| crystal | system | method | remark | thermochemical threshold energy at 0 K [eV] |
|---|---|---|---|---|
| gas-phase electron-impact dissociative ionization AsFBr₂ + e⁻ → Br⁺ + AsFBr + 2e⁻ | - | PBE0-D3(BJ)//ωB97X-D3(BJ) | not checked against measurements | 14.48 |
| the gas-phase ion-pair formation e⁻ + SnF4(OMe2) → SnF3(OMe2)⁺ + F⁻ + e⁻ | - | PBE0-D3(BJ)//ωB97X-D3(BJ) | not checked against measurements | 9.10 |
| gas-phase dissociative ionization e⁻ + AlHMeCl → AlHMe + Cl⁺ + 2 e⁻ | - | ωB97M-V//ωB97X-D3(BJ) | not checked against measurements | 18.29 |
| dissociative electron capture by gaseous HfOI to give HfO⁻ and atomic iodine | - | CCSD(T)//ωB97X-D3(BJ) | not checked against measurements; includes a large, rough spin-orbit shift | 2.03 |
| the gas-phase dissociative electron attachment e⁻ + Si(OMe)3(O2CH) → Si(OMe)3⁻ + O2CH | - | r2SCAN-D4//ωB97X-D3(BJ) | not checked against measurements | 3.82 |
| dissociative electron capture by CF₃CH=CHCF₃ in the gas phase to give CF₃CHCHCF₂⁻ and atomic fluorine | parent molecule: (E)-1,1,1,4,4,4-hexafluoro-2-butene | B2GP-PLYP-D3(BJ)//ωB97X-D3(BJ) | not checked against measurements | 3.21 |
| dissociative electron capture by gaseous SiCl₂BrI to give SiCl₂Br⁻ and atomic iodine | - | PBE0-D3(BJ)//ωB97X-D3(BJ) | not checked against measurements | 0.14 |
| F⁻ production by DEA to gas-phase MoF(OH) with Mo(OH) as the neutral fragment | - | r2SCAN-D4//ωB97X-D3(BJ) | not checked against measurements | 2.11 |
| reaction PtBr₄(g) + e⁻ → PtBr₃⁺(g) + Br(g) + 2e⁻ | - | B2GP-PLYP-D3(BJ)//ωB97X-D3(BJ) | not checked against measurements; a ground state's spin is unsure | 11.25 |
| H⁻ production by DEA to gas-phase WH₂F₄ with WHF₄ as the neutral fragment | - | PBE0-D3(BJ)//ωB97X-D3(BJ) | not checked against measurements | 1.48 |
| the gas-phase dissociative electron attachment e⁻ + SiCl2I2 → SiClI2⁻ + Cl | - | CCSD(T)//ωB97X-D3(BJ) | not checked against measurements | 1.23 |
| gas-phase dissociative ionization e⁻ + InMe3(C2H4) → InMe2(C2H4)⁺ + CH3 + 2 e⁻ | - | r2SCAN-D4//ωB97X-D3(BJ) | not checked against measurements | 7.93 |
| gas-phase dissociative electron attachment e⁻ + HfF2(NMe2)2 → HfF2(NMe2) + NMe2⁻ | - | B2GP-PLYP-D3(BJ)//ωB97X-D3(BJ) | not checked against measurements | 3.64 |
| gas-phase dissociative electron attachment e⁻ + TeCl(OiPr) → TeCl⁻ + OiPr | - | B2GP-PLYP-D3(BJ)//ωB97X-D3(BJ) | not checked against measurements | 0.09 |
| gas-phase dissociative ionization e⁻ + SiF3(dmae) → SiF3⁺ + dmae + 2 e⁻ | dmae: 2-dimethylaminoethoxo | r2SCAN-D4//ωB97X-D3(BJ) | not checked against measurements | 14.33 |
| the gas-phase dissociative ionization e⁻ + ZrCl3(OtBu) → ZrCl2(OtBu)⁺ + Cl + 2 e⁻ | - | B2GP-PLYP-D3(BJ)//ωB97X-D3(BJ) | not checked against measurements | 11.94 |
| the gas-phase dissociative ionization e⁻ + pyridazine → C4H3N2⁺ (SMILES [c]1ccnnc1) + H + 2 e⁻ | - | ωB97M-V//ωB97X-D3(BJ) | spin-contaminated | 13.29 |
| process YS(g) + e⁻ → Y⁺(g) + S(g) + 2e⁻ | - | B2GP-PLYP-D3(BJ)//ωB97X-D3(BJ) | not checked against measurements; a ground state's spin is unsure | 11.55 |
| dissociative electron capture by gaseous GeCl₃(OSiH₃) to give GeCl₂(OSiH₃)⁻ and atomic chlorine | - | B2GP-PLYP-D3(BJ)//ωB97X-D3(BJ) | not checked against measurements | 0.18 |
| gas-phase dissociative ionization e⁻ + GaH2(OtBu) → GaH2⁺ + OtBu + 2 e⁻ | - | r2SCAN-D4//ωB97X-D3(BJ) | not checked against measurements | 11.04 |
| gas-phase dissociative ionization e⁻ + MoOCl(NMe2) → MoOCl + NMe2⁺ + 2 e⁻ | - | B2GP-PLYP-D3(BJ)//ωB97X-D3(BJ) | not checked against measurements; a ground state's spin is unsure; the ion is taken intact, though it has a lower isomer | 12.29 |
| gas-phase DEA pathway of IrCl₃(OH) with IrCl₃⁻ as the ionic fragment and OH as the neutral fragment | - | B2GP-PLYP-D3(BJ)//ωB97X-D3(BJ) | not checked against measurements; a ground state's spin is unsure | -0.83 |
| gas-phase dissociative ionization e⁻ + RuCp(SiH3)(CO) → Ru(SiH3)(CO)⁺ (rearranged) + Cp + 2 e⁻ | - | ωB97M-V//ωB97X-D3(BJ) | not checked against measurements | 11.33 |
| reaction CH₂ClI(g) + e⁻ → CH₂I⁺(g) + Cl(g) + 2e⁻ | - | PBE0-D3(BJ)//ωB97X-D3(BJ) | - | 11.79 |
| gas-phase ion-pair formation e⁻ + Ru(dmae)2 → Ru(dmae)⁺ + dmae⁻ + e⁻ | dmae: 2-dimethylaminoethoxo | PBE0-D3(BJ)//ωB97X-D3(BJ) | not checked against measurements; a ground state's spin is unsure | 8.99 |
| gas-phase dissociative ionization e⁻ + MoCpH(CO)3 → MoH(CO)3 + Cp⁺ + 2 e⁻ | - | r2SCAN-D4//ωB97X-D3(BJ) | not checked against measurements | 12.96 |
| reaction GeCl₃(g) + e⁻ → GeCl₂⁺(g) + Cl(g) + 2e⁻ | - | PBE0-D3(BJ)//ωB97X-D3(BJ) | not checked against measurements | 12.06 |
| the gas-phase ion-pair formation e⁻ + S(OMe)2 → S(OMe)⁻ + OCH3⁺ (rearranged) + e⁻ | - | PBE0-D3(BJ)//ωB97X-D3(BJ) | not checked against measurements | 8.37 |
| the gas-phase dissociative electron attachment e⁻ + SiMe3(nPr) → SiMe3 + nPr⁻ | - | ωB97M-V//ωB97X-D3(BJ) | not checked against measurements | 3.94 |
| gas-phase dissociative ionization e⁻ + TiCpCl2 → TiCpCl + Cl⁺ + 2 e⁻ | - | B2GP-PLYP-D3(BJ)//ωB97X-D3(BJ) | not checked against measurements | 17.38 |
| the gas-phase dissociative ionization e⁻ + TiCl2(OMe)2 → TiCl(OMe)2⁺ + Cl + 2 e⁻ | - | r2SCAN-D4//ωB97X-D3(BJ) | not checked against measurements | 11.52 |
| fragmentation of a free La(OH) molecule into La⁺ + OH⁻ by inelastic electron scattering | - | B2GP-PLYP-D3(BJ)//ωB97X-D3(BJ) | not checked against measurements; an atom's spin-orbit lowering may be too small | 9.26 |